crystal; space group; theory; volume-normalized absorption cross section of a small nanosphere in water (400–700 nm) [μm²/μm³]; volume-normalized absorption cross section of a small nanosphere in water (700–1350 nm) [μm²/μm³]
YPd2Au3 intermetallic; Imm2; r²SCAN; 17; 3.6
Y3Pt4Al4; Immm; r²SCAN; 20; 5.0
TiNi10B3 (titanium nickel boride); Fm-3m; r²SCAN; 14; 4.2
YSc4Al5; P4/mmm; r²SCAN; 14; 3.1
LaPdGa5 intermetallic; P4/mmm; r²SCAN; 14; 4.2
Nb2MoB6 (niobium molybdenum boride); P6/mmm; r²SCAN; 16; 3.0
Y3Au2Ga3; Cmcm; r²SCAN; 20; 6.0
ordered Ba0.2Ca0.8Zn; P4/mmm; r²SCAN; 33; 6.3
Ba3Ir2Ga4 intermetallic; C2/m; r²SCAN; 20; 8.2
Mg3HfIr4 intermetallic; P4/mmm; r²SCAN; 17; 7.4
La7Sn3 intermetallic; C2/m; r²SCAN; 16; 5.5
Fe6Zn2C (iron zinc carbide); P4/mmm; r²SCAN; 17; 5.0
AuInGa3 intermetallic; P21/m; r²SCAN; 6.9; 1.7
Ni2IrZn3 intermetallic; P-3m1; r²SCAN; 20; 4.8
LaY2Pt4 intermetallic; Immm; r²SCAN; 11; 7.9
La6NiZn5; Immm; r²SCAN; 18; 5.5